{"compound": "Tl3InSb2Te2Se4", "space_group": "P3m1", "system": "(01-13) surface", "method": "r2SCAN", "surface formation energy [J/m^2]": 0.20}
{"compound": "Ta3C2N", "space_group": "P6_3/mmc", "system": "(20-21) facet", "method": "r2SCAN", "surface formation energy [J/m^2]": 2.71}
{"compound": "Cs2PbGe", "space_group": "I4_1cd", "system": "(100) facet", "method": "r2SCAN", "surface formation energy [J/m^2]": 0.17}
{"compound": "MgIr2O4", "space_group": "Fd-3m", "system": "(100) facet", "method": "r2SCAN", "surface formation energy [J/m^2]": 1.62}
{"compound": "LaSbTe3", "space_group": "R3m", "system": "(01-18) facet", "method": "r2SCAN+rVV10", "surface formation energy [J/m^2]": 0.42}
{"compound": "Si11As4", "space_group": "C2/m", "system": "(001) surface", "method": "r2SCAN", "surface formation energy [J/m^2]": 0.84}
{"compound": "In3AsSe3", "space_group": "Cm", "system": "(20-1) facet", "method": "r2SCAN+rVV10", "remark": "may be polar", "surface formation energy [J/m^2]": 0.57}
{"compound": "Cu3GaS4", "space_group": "I-42m", "system": "(112) facet", "method": "r2SCAN", "surface formation energy [J/m^2]": 0.63}
{"compound": "Ba2Hg(BO3)2", "space_group": "Aea2", "system": "(100) facet", "method": "r2SCAN", "surface formation energy [J/m^2]": 0.39}
{"compound": "BaMg2Bi2", "space_group": "Pnma", "system": "(101) facet", "method": "r2SCAN", "surface formation energy [J/m^2]": 0.53}
{"compound": "red lead (Pb3O4)", "system": "(100) facet", "method": "r2SCAN", "surface formation energy [J/m^2]": 0.32}
{"compound": "MgAuZn2", "space_group": "F-43m", "system": "(211) facet", "method": "r2SCAN", "surface formation energy [J/m^2]": 0.82}
{"compound": "LiInP", "space_group": "P-3m1", "system": "(01-13) facet", "method": "r2SCAN", "surface formation energy [J/m^2]": 0.57}
{"compound": "HgZnBe2Te4", "space_group": "I-4", "system": "(102) facet", "method": "r2SCAN+rVV10", "surface formation energy [J/m^2]": 0.44}
{"compound": "Ti3N", "space_group": "P6_322", "system": "(20-21) facet", "method": "r2SCAN", "surface formation energy [J/m^2]": 2.51}
{"compound": "Na3AgGeTe4", "space_group": "P-43n", "system": "(210) surface", "method": "r2SCAN+rVV10", "remark": "perhaps lowered by a distortion", "surface formation energy [J/m^2]": 0.31}
{"compound": "TaNb2Mo3", "space_group": "P-3m1", "system": "(01-12) facet", "method": "r2SCAN", "surface formation energy [J/m^2]": 2.80}
{"compound": "La2ZnO2", "space_group": "I4/mmm", "system": "(105) facet", "method": "r2SCAN", "surface formation energy [J/m^2]": 0.71}
{"compound": "Nb13Ge3", "space_group": "Fm-3", "system": "(110) facet", "method": "r2SCAN", "surface formation energy [J/m^2]": 2.32}
{"compound": "CsTaI6", "space_group": "C2/c", "system": "(10-1) facet", "method": "r2SCAN+rVV10", "surface formation energy [J/m^2]": 0.15}
{"compound": "NaCaMgAlS4", "space_group": "Pc", "system": "(101) surface", "method": "r2SCAN", "surface formation energy [J/m^2]": 0.46}
{"compound": "ScSbS3", "space_group": "Pnma", "system": "(001) facet", "method": "r2SCAN", "surface formation energy [J/m^2]": 0.10}
{"compound": "Ti2PoO6", "space_group": "C2/m", "system": "(001) facet", "method": "r2SCAN", "surface formation energy [J/m^2]": 0.89}
{"compound": "PbSe", "space_group": "I4_1/amd", "system": "(001) facet", "method": "r2SCAN+rVV10", "surface formation energy [J/m^2]": 0.24}
{"compound": "Th2Ge2NbN7", "space_group": "P-421m", "system": "(211) surface", "method": "r2SCAN", "remark": "may be polar", "surface formation energy [J/m^2]": 1.43}
{"compound": "CsAgSe", "space_group": "P6_3/mmc", "system": "(11-24) facet", "method": "r2SCAN+rVV10", "surface formation energy [J/m^2]": 0.37}
{"compound": "stolzite (PbWO4)", "system": "(213) facet", "method": "r2SCAN", "surface formation energy [J/m^2]": 0.35}
{"compound": "WSi12As6", "space_group": "R-3", "system": "(01-18) facet", "method": "r2SCAN", "remark": "perhaps lowered by a distortion", "surface formation energy [J/m^2]": 0.50}
{"compound": "Cs4BiSb3", "space_group": "P21", "system": "(011) surface", "method": "r2SCAN", "surface formation energy [J/m^2]": 0.14}
{"compound": "Nb6IrSi", "space_group": "Pm-3", "system": "(210) facet", "method": "r2SCAN", "surface formation energy [J/m^2]": 2.45}
{"compound": "PtWO4", "space_group": "Pnma", "system": "(101) surface", "method": "r2SCAN+U", "surface formation energy [J/m^2]": 0.40}
{"compound": "TlGe2PTe4", "space_group": "R3m", "system": "(01-15) facet", "method": "r2SCAN", "surface formation energy [J/m^2]": 0.19}